Computed values

Compound & Case & Theory & Remark & Fermi energy relative to the Si VBM at which charge states -1 and -2 are equally stable [eV] \\
\hline
normal Si–Si bond carrying 2 additional Cl atoms close to the interface of Si(001) with nitrided SiO2 & 1.2 Å on the silicon side of interface no. 1 & HSE06 hybrid DFT & one site in one model; a metastable level; the passivant doesn't stay bonded at the defect; this method missed its lab check & 0.63 \\